crystal; case; method; remark; energy of segregation from the center of the slab (negative if exothermic) [eV per N]
substrate-free ZrO2 film with a thickness of 6 cation layers, cut parallel to the (001) plane of the polar Pca21 crystal; polar axis c, 1×2 cell, with 2 × (OH⁻ added on the positive face and H⁺ added on the negative face), doped with 2 N for O and 1 O vacancy per 53 Å² cell, dopants in the outermost cation layer at the polarization's negative face; r2SCAN+rVV10; "this method missed its lab check; the doped film is only metastable with the dopants in the middle"; -1.158